Simulation summary

We ran MACE-MPA-0 (machine-learned potential) on LaPtGaO₆ (space group No. 149) and found that its second-order elastic constant C44 is 47.84 GPa, its Poisson's ratio νH in the Hill approximation is 0.349, its isotropic aggregate VP is 5.124 km/s, its polycrystalline transverse sound velocity is 2.465 km/s and its θD from the mean sound velocity is 345.2 K.

When Sn₃Ge₁₂Si (space group No. 160) is calculated with DFT (PBEsol), the second-order elastic constant C44 is 35.81 GPa, the Poisson's ratio νH in the Hill approximation is 0.244, the empirically estimated Vickers hardness is 5.703 GPa, the isotropic aggregate VP is 4.607 km/s, the polycrystalline transverse sound velocity is 2.682 km/s and the θD from the mean sound velocity is 303.7 K.

When Fe₃Al₄ (space group No. 139) is calculated with DFT (PBEsol) (remark: doubtful: the cell is unstable against strain in DFT), the second-order elastic constant C44 is 152.1 GPa, the Poisson's ratio νH in the Hill approximation is 0.238, the isotropic aggregate VP is 7.183 km/s, the polycrystalline transverse sound velocity is 4.213 km/s and the θD from the mean sound velocity is 600.8 K.

When Sc₃Al (space group No. 221) is calculated with DFT (r2SCAN), the second-order elastic constant C44 is 55.69 GPa, the Poisson's ratio νH in the Hill approximation is 0.224, the isotropic aggregate VP is 6.332 km/s, the polycrystalline transverse sound velocity is 3.775 km/s and the θD from the mean sound velocity is 446.2 K.

When Mn₂Hg₂STe₃ (space group No. 160) is calculated with SevenNet-l3i5 (machine-learned potential) (remark: not the ground state), the second-order elastic constant C44 is 10.99 GPa, the Poisson's ratio νH in the Hill approximation is 0.363, the isotropic aggregate VP is 2.978 km/s, the polycrystalline transverse sound velocity is 1.379 km/s and the θD from the mean sound velocity is 146.5 K.

We ran PET-OMat-S (machine-learned potential) on Sr₃Fe₂O₄Cl₂ (space group No. 139) and found that its second-order elastic constant C44 is 25.88 GPa, its Poisson's ratio νH in the Hill approximation is 0.263, its isotropic aggregate VP is 4.918 km/s, its polycrystalline transverse sound velocity is 2.789 km/s and its θD from the mean sound velocity is 357.9 K.

We ran SevenNet-l3i5 (machine-learned potential) on NbIr₃Ga₂ (space group No. 123) (pressure: 5 GPa) and found that its second-order elastic constant C44 is 45.11 GPa, its Poisson's ratio νH in the Hill approximation is 0.404, its isotropic aggregate VP is 4.591 km/s, its polycrystalline transverse sound velocity is 1.839 km/s and its θD from the mean sound velocity is 252.7 K.

When RhIn₂ (space group No. 140) is calculated with MACE-MPA-0 (machine-learned potential), the second-order elastic constant C44 is 39.08 GPa, the Poisson's ratio νH in the Hill approximation is 0.264, the isotropic aggregate VP is 3.760 km/s, the polycrystalline transverse sound velocity is 2.128 km/s and the θD from the mean sound velocity is 256.7 K.

When Ru₂RhNiAl₄ (space group No. 99) is calculated with hybrid DFT (HSE06), the second-order elastic constant C44 is 115.3 GPa, the Poisson's ratio νH in the Hill approximation is 0.250, the isotropic aggregate VP is 6.961 km/s, the polycrystalline transverse sound velocity is 4.019 km/s and the θD from the mean sound velocity is 567.4 K.

When ReFe4Co4Ni (space group P4mm) is calculated with SevenNet-l3i5 (machine-learned potential) (remark: doubtful: it relaxed to a cell whose proportions differ from the given one's by over 8%), the second-order elastic constant C44 is 138.7 GPa, the Poisson's ratio νH in the Hill approximation is 0.335, the isotropic aggregate VP is 5.810 km/s, the polycrystalline transverse sound velocity is 2.894 km/s and the θD from the mean sound velocity is 431.1 K.

We ran MACE-MPA-0 (machine-learned potential) on Ti₈MoWIr₆ (space group No. 139) and found that its second-order elastic constant C44 is 74.68 GPa, its Poisson's ratio νH in the Hill approximation is 0.405, its isotropic aggregate VP is 4.502 km/s, its polycrystalline transverse sound velocity is 1.795 km/s and its θD from the mean sound velocity is 244.4 K.

When Pd4Cu2InGa (space group I4/mmm) is calculated with PET-OMat-S (machine-learned potential), the second-order elastic constant C44 is 69.36 GPa, the Poisson's ratio νH in the Hill approximation is 0.336, the isotropic aggregate VP is 4.534 km/s, the polycrystalline transverse sound velocity is 2.253 km/s and the θD from the mean sound velocity is 305.3 K.

When MgIn2 (space group I4/mmm) is calculated with DFT (r2SCAN), the second-order elastic constant C44 is -4.04 GPa.

We ran HISS on MnGe₂ (space group No. 139) (remark: doubtful) and found that its second-order elastic constant C44 is 16.27 GPa, its Poisson's ratio νH in the Hill approximation is 0.332, its isotropic aggregate VP is 3.830 km/s, its polycrystalline transverse sound velocity is 1.920 km/s and its θD from the mean sound velocity is 247.1 K.

We ran PET-OMat-S (machine-learned potential) on Bi₂AsTe (space group No. 166) and found that its second-order elastic constant C44 is 27.40 GPa, its Poisson's ratio νH in the Hill approximation is 0.394, its isotropic aggregate VP is 2.891 km/s, its polycrystalline transverse sound velocity is 1.209 km/s and its θD from the mean sound velocity is 130.5 K.

We ran EAM (force field) on WPt₇ (space group No. 139) and found that its second-order elastic constant C44 is 65.24 GPa, its Poisson's ratio νH in the Hill approximation is 0.408, its isotropic aggregate VP is 3.822 km/s, its polycrystalline transverse sound velocity is 1.505 km/s and its θD from the mean sound velocity is 204.1 K.

We ran optB88-vdW on AgLi₂LaBi₂ (space group No. 164) and found that its second-order elastic constant C44 is 19.00 GPa, its Poisson's ratio νH in the Hill approximation is 0.310, its isotropic aggregate VP is 3.033 km/s, its polycrystalline transverse sound velocity is 1.591 km/s and its θD from the mean sound velocity is 182.6 K.

When NbBi6O12 (space group R-3) is calculated with SevenNet-l3i5 (machine-learned potential), the second-order elastic constant C44 is 30.28 GPa, the Poisson's ratio νH in the Hill approximation is 0.329, the isotropic aggregate VP is 3.883 km/s, the polycrystalline transverse sound velocity is 1.961 km/s and the θD from the mean sound velocity is 262.1 K.

We ran WC on Zn₂BiI (space group No. 123) and found that its second-order elastic constant C44 is 24.24 GPa.

We ran DFT (PBEsol) on SrPdPO₆ (space group No. 149) and found that its second-order elastic constant C44 is 44.90 GPa, its Poisson's ratio νH in the Hill approximation is 0.303, its isotropic aggregate VP is 6.324 km/s, its polycrystalline transverse sound velocity is 3.362 km/s and its θD from the mean sound velocity is 484.2 K.

When AgIn₆Sb (space group No. 123) is calculated with MACE-MPA-0 (machine-learned potential) (remark: doubtful: it relaxed to a cell whose proportions differ from the given one's by over 8%), the second-order elastic constant C44 is 5.32 GPa, the Poisson's ratio νH in the Hill approximation is 0.444, the isotropic aggregate VP is 2.454 km/s, the polycrystalline transverse sound velocity is 0.778 km/s and the θD from the mean sound velocity is 89.08 K.

When Cs2Zn2BiP (space group P-6m2) is calculated with DFT (PBEsol), the second-order elastic constant C44 is 12.40 GPa, the Poisson's ratio νH in the Hill approximation is 0.264, the isotropic aggregate VP is 3.016 km/s, the polycrystalline transverse sound velocity is 1.709 km/s and the θD from the mean sound velocity is 176.5 K.

When CrP₂ (space group No. 187) is calculated with SevenNet-l3i5 (machine-learned potential), the second-order elastic constant C44 is 67.43 GPa, the Poisson's ratio νH in the Hill approximation is 0.394, the isotropic aggregate VP is 6.961 km/s, the polycrystalline transverse sound velocity is 2.914 km/s and the θD from the mean sound velocity is 408.9 K.

When CuAlSiTe4 (space group I-4) is calculated with MACE-MPA-0 (machine-learned potential), the second-order elastic constant C44 is 24.45 GPa, the Poisson's ratio νH in the Hill approximation is 0.277, the isotropic aggregate VP is 3.372 km/s, the polycrystalline transverse sound velocity is 1.873 km/s and the θD from the mean sound velocity is 199.3 K.

When Co₃Sb (space group No. 221) is calculated with WC, the second-order elastic constant C44 is 140.7 GPa, the Poisson's ratio νH in the Hill approximation is 0.271, the isotropic aggregate VP is 6.142 km/s, the polycrystalline transverse sound velocity is 3.443 km/s and the θD from the mean sound velocity is 496.2 K.

When Ba5Ga6 (space group P-6m2) is calculated with PET-OMat-S (machine-learned potential), the second-order elastic constant C44 is 12.07 GPa, the Poisson's ratio νH in the Hill approximation is 0.255, the isotropic aggregate VP is 2.916 km/s, the polycrystalline transverse sound velocity is 1.673 km/s and the θD from the mean sound velocity is 175.1 K.

When Mn₃CdGe₂ (space group No. 191) is calculated with SevenNet-0 (machine-learned potential), the second-order elastic constant C44 is 55.21 GPa, the Poisson's ratio νH in the Hill approximation is 0.286, the isotropic aggregate VP is 4.387 km/s, the polycrystalline transverse sound velocity is 2.402 km/s and the θD from the mean sound velocity is 313.0 K.

We ran MACE-MPA-0 (machine-learned potential) on Ti₂Al₅ (space group No. 166) and found that its second-order elastic constant C44 is 32.25 GPa, its Poisson's ratio νH in the Hill approximation is 0.357, its isotropic aggregate VP is 6.358 km/s, its polycrystalline transverse sound velocity is 2.998 km/s and its θD from the mean sound velocity is 393.4 K.

We ran PET-OMat-S (machine-learned potential) on MgCd₃S₂Se₂ (space group No. 160) and found that its second-order elastic constant C44 is 14.81 GPa, its Poisson's ratio νH in the Hill approximation is 0.345, its isotropic aggregate VP is 3.997 km/s, its polycrystalline transverse sound velocity is 1.946 km/s and its θD from the mean sound velocity is 216.4 K.

We ran PET-MAD-S 1.6 (machine-learned potential) on TiPtSn (space group No. 194) and found that its second-order elastic constant C44 is 53.28 GPa, its Poisson's ratio νH in the Hill approximation is 0.359, its isotropic aggregate VP is 4.331 km/s, its polycrystalline transverse sound velocity is 2.029 km/s and its θD from the mean sound velocity is 262.3 K.

We ran SevenNet-l3i5 (machine-learned potential) on TiV₅Cr₂ (space group No. 139) and found that its second-order elastic constant C44 is 32.05 GPa, its Poisson's ratio νH in the Hill approximation is 0.407, its isotropic aggregate VP is 6.199 km/s, its polycrystalline transverse sound velocity is 2.460 km/s and its θD from the mean sound velocity is 350.6 K.

We ran PET-OMat-S (machine-learned potential) on Fe₆GaCd (space group No. 123) (remark: doubtful: the cell is unstable against strain in DFT) and found that its second-order elastic constant C44 is 96.89 GPa and its Poisson's ratio νH in the Hill approximation is 0.322.